Simulation summary

With DFT (LDA), we obtain for a sheet of GeS2 in P42/nmc (4 layers) an energy of cleavage of 0.27 J/m^2.